Calculated properties

NdAgBi2 (P4/nmm) / r²SCAN+rVV10 / density: 10.25 g/cm³ / energy above competing phases: -20 meV/atom / states at Fermi level: 0.31 per eV per atom